DFT results

## ordered Zr0.8Ti0.2In (space group P4/mmm, #123)
r2SCAN meta-GGA results
density of states N(E) averaged over approximately E_F ± 0.4 eV: 0.621 states/eV per atom